First-principles data

Task: estimate the optPBE-vdW result for H2Pb2SOI2 (Cm, No. 8) (remark: doubtful: the cell and its end members may not have kept one structure).
Answer: energy of mixing from HPbOI and HPbSI in the C2/m structure 38.80 meV/atom